Computed values

Task: estimate the DFT (r2SCAN) result for Li16Nb2ON8 in R-3.
Answer: electron effective mass m* 1.20 mₑ